Computed values

Compound, Symmetry, Functional, Result
rhombohedral IrNa6O6, #148, r2SCAN meta-GGA, mean atoms-in-molecules (AIM) charge on Na 0.86 e; mean atoms-in-molecules (AIM) charge on Ir 2.21 e; mean atoms-in-molecules (AIM) charge on O -1.23 e
tetragonal AgNiPt2, #123, r2SCAN meta-GGA, density of states at the Fermi level with spin-orbit coupling 0.67 per eV per atom
triclinic C12H22Cl2CoN2O12, #2, r²SCAN+U+rVV10, effective electron mass along a direction 10° from [010] 10 mₑ; m_e* at 32° from [1−10] 15 mₑ
hexagonal I3NiRb, #194, r²SCAN+U+rVV10, enthalpy of formation -0.8 eV atom⁻¹